DFT results

We ran PET-OMat-S (machine-learned potential) on CaIn2Sb in P4/mmm (remark: doubtful: it relaxed to a cell whose proportions differ from the given one's by over 8%) and found that its cell volume per atom is 27.7 A^3/atom.

We ran SevenNet-0 (machine-learned potential) on CuZn2AlTe4 in Aem2 and found that its cell volume per atom is 28.8 A^3/atom.

We ran r2SCAN on Mg3Pt3Zn2 in Immm ((001)-plane biaxial strain: +0.5%) and found that its cell volume per atom is 15.2 A^3/atom.

When Sr4PBiS in I4mm is calculated with r2SCAN, the cell volume per atom is 35.5 A^3/atom.